r2SCAN+rVV10 with HSE06 band edges run on interface between Ga(010) and Ta₂O₅(100) finished: n-type Schottky barrier height = 0.542 eV
r2SCAN+rVV10 with HSE06 band edges run on Au(111) [Fm3̄m] on NiBr₂(0001) [R3̄m], fit 2 (remark: this method failed a lab check: a barrier's change between two metals on one substrate) finished: n-type Schottky barrier height = 1.08 eV, p-type Schottky barrier height = 2.20 eV
r2SCAN+rVV10 with HSE06 band edges run on Pt(111) [Fm3̄m] on NbO₂(101) [I4₁/a] (remark: this method failed a lab check: a barrier's change between two metals on one substrate) finished: n-type Schottky barrier height = 0.352 eV, p-type Schottky barrier height = 1.17 eV
r2SCAN+rVV10 with HSE06 band edges run on interface between Pb(111) and anatase-type TiO₂(001) finished: n-type Schottky barrier height = 0.0629 eV
r2SCAN+rVV10 with HSE06 band edges run on NdSe(100) [Fm3̄m] on 6H SiC(101̄0) (remark: this method failed a lab check: a barrier's change between two metals on one substrate; 4f levels left out) finished: n-type Schottky barrier height = 1.79 eV, p-type Schottky barrier height = 1.12 eV
r2SCAN with hybrid band edges run on a-Si₀.₆Sr₀.₄O₀.₉₇N₀.₄₂/GaN interface (remark: a learned potential made the glass; this method failed a lab check: barrier for electrons) finished: electron injection barrier = 2.31 eV
r2SCAN+rVV10 with HSE06 band edges run on Ni₃P(110) [I4̄] on RbBr(100) [Fm3̄m] (remark: this method failed a lab check: a barrier's change between two metals on one substrate) finished: n-type Schottky barrier height = 2.14 eV, p-type Schottky barrier height = 3.22 eV
r2SCAN+rVV10 with HSE06 band edges run on TiN(100) [Fm3̄m] on SrTiO₃(100) [Pm3̄m] (remark: this method failed a lab check: a barrier's change between two metals on one substrate) finished: n-type Schottky barrier height = 0.118 eV, p-type Schottky barrier height = 3.22 eV
r2SCAN+rVV10 with HSE06 band edges run on IrO₂(110) [P4₂/mnm] on Mg₂Sn(110) [Fm3̄m] (remark: this method failed a lab check: a barrier's change between two metals on one substrate) finished: n-type Schottky barrier height = -0.111 eV, p-type Schottky barrier height = 0.152 eV
r2SCAN+rVV10 with HSE06 band edges run on NiGe(001) [Pnma] on Rh₂O₃(100) [Pbcn] (remark: this method failed a lab check: a barrier's change between two metals on one substrate) finished: n-type Schottky barrier height = 1.16 eV, p-type Schottky barrier height = 1.41 eV
r2SCAN+rVV10 with HSE06 band edges run on VTc(100) [Pm3̄m] on Te(101̄0) [P3₁21] (remark: this method failed a lab check: a barrier's change between two metals on one substrate) finished: n-type Schottky barrier height = 0.424 eV, p-type Schottky barrier height = -0.0128 eV
r2SCAN+rVV10 with HSE06 band edges run on interface between Sb(0001) and La₂O₃(0001) finished: n-type Schottky barrier height = 3.13 eV
r2SCAN with HSE06 band edges run on V3Ge on Ge(001) finished: n-type Schottky barrier height = 0.578 eV, p-type Schottky barrier height = 0.0748 eV
r2SCAN+rVV10 with HSE06 band edges run on Ti₂AlC(0001) [P6₃/mmc] on HfO₂(101) [P4₂/nmc], fit 2 (remark: this method failed a lab check: a barrier's change between two metals on one substrate) finished: n-type Schottky barrier height = 1.38 eV, p-type Schottky barrier height = 4.93 eV
r2SCAN+rVV10 with HSE06 band edges run on interface between Cd(0001) and NaCl(001) finished: n-type Schottky barrier height = 2.73 eV
r2SCAN+rVV10 with HSE06 band edges run on NiB(010) [Cmcm] on GeO₂(100) [P4₂/mnm] (remark: this method failed a lab check: a barrier's change between two metals on one substrate) finished: n-type Schottky barrier height = -0.0550 eV, p-type Schottky barrier height = 3.80 eV
r2SCAN with HSE06 band edges run on ZrGe deposited on SiGe(110) finished: n-type Schottky barrier height = 0.584 eV, p-type Schottky barrier height = 0.451 eV
r2SCAN+rVV10 with HSE06 band edges run on interface between CuAu(101) and ZrO2-ended BaZrO₃(001) finished: n-type Schottky barrier height = 2.07 eV
r2SCAN+rVV10 with HSE06 band edges run on Cmcm YSi(111) on Fddd Ag2SO4(011) (remark: this method failed a lab check: a barrier's change between two metals on one substrate) finished: n-type Schottky barrier height = 0.456 eV, p-type Schottky barrier height = 2.71 eV
r2SCAN+rVV10 with HSE06 band edges run on Au(100) [Fm3̄m] on CaSc₂O₄(001) [Pnma] (remark: this method failed a lab check: a barrier's change between two metals on one substrate) finished: n-type Schottky barrier height = 2.43 eV, p-type Schottky barrier height = 2.76 eV
r2SCAN+rVV10 with HSE06 band edges run on Pa-3 PdAs2(110) on R-3m RbLuO2(0001) (remark: this method failed a lab check: a barrier's change between two metals on one substrate) finished: n-type Schottky barrier height = 4.42 eV, p-type Schottky barrier height = 0.752 eV
r2SCAN with HSE06 band edges run on Sc deposited on BeTe(110) (remark: this method failed a lab check: a barrier's change between two contacts on one III–V crystal; this method failed a lab check: a barrier's change between two nitrides or other such compounds on Si or Ge) finished: n-type Schottky barrier height = 1.17 eV, p-type Schottky barrier height = 1.24 eV
r2SCAN+rVV10 with HSE06 band edges run on ZrSi₂(001) [Cmcm] on Gd₃BiO₃(201̄) [C2/m] (remark: this method failed a lab check: a barrier's change between two metals on one substrate; 4f levels left out) finished: n-type Schottky barrier height = 0.882 eV, p-type Schottky barrier height = -0.261 eV
r2SCAN+rVV10 with HSE06 band edges run on monolayer WS2 on Ni(111) (remark: this method failed a lab check: a barrier's change between two contacts, against spectra) finished: n-type Schottky barrier height = 0.819 eV, p-type Schottky barrier height = 1.25 eV
r2SCAN+rVV10 with HSE06 band edges run on NiSi₂(111) [Fm3̄m] on TiS₂(0001) [P3̄m1] (remark: this method failed a lab check: a barrier's change between two metals on one substrate) finished: n-type Schottky barrier height = 0.217 eV, p-type Schottky barrier height = 0.397 eV
r2SCAN+rVV10 with HSE06 band edges run on WC(101̄1) [P6̄m2] on AgSbF₆(110) [Ia3̄] (remark: this method failed a lab check: a barrier's change between two metals on one substrate) finished: n-type Schottky barrier height = 0.587 eV, p-type Schottky barrier height = 2.75 eV
r2SCAN+rVV10 with HSE06 band edges run on I4/mcm CoSn2(101) on P-3m1 MgAl2C2(10-11), fit 2 (remark: this method failed a lab check: a barrier's change between two metals on one substrate) finished: n-type Schottky barrier height = 1.54 eV, p-type Schottky barrier height = 0.983 eV
r2SCAN+rVV10 with HSE06 band edges run on V(100) [Im3̄m] on BaZrN₂(001) [P4/nmm] (remark: this method failed a lab check: a barrier's change between two metals on one substrate) finished: n-type Schottky barrier height = -0.0751 eV, p-type Schottky barrier height = 2.06 eV
r2SCAN+rVV10 with HSE06 band edges run on Ag(100) [Fm3̄m] on BaGeO₃(001) [P2₁2₁2₁] (remark: this method failed a lab check: a barrier's change between two metals on one substrate) finished: n-type Schottky barrier height = 1.57 eV, p-type Schottky barrier height = 3.94 eV
r2SCAN+rVV10 with HSE06 band edges run on SrPd₂(111) [Fd3̄m] on Y₂SiO₅(111̄) [C2/c] (remark: this method failed a lab check: a barrier's change between two metals on one substrate) finished: n-type Schottky barrier height = 1.35 eV, p-type Schottky barrier height = 5.21 eV
r2SCAN+rVV10 with HSE06 band edges run on Ag(100) [Fm3̄m] on CaS(100) [Fm3̄m], fit 2 (remark: this method failed a lab check: a barrier's change between two metals on one substrate) finished: n-type Schottky barrier height = 0.993 eV, p-type Schottky barrier height = 2.40 eV
r2SCAN+rVV10 with HSE06 band edges run on Pt(100) [Fm3̄m] on ThOTe(001) [P4/nmm] (remark: this method failed a lab check: a barrier's change between two metals on one substrate) finished: n-type Schottky barrier height = -0.0120 eV, p-type Schottky barrier height = 0.554 eV